First-principles data

When PbSn(BO3)2 (10-17) (space group R-3, No. 148) is calculated with DFT-r2SCAN, the surface energy per unit area is 0.67 J m-2.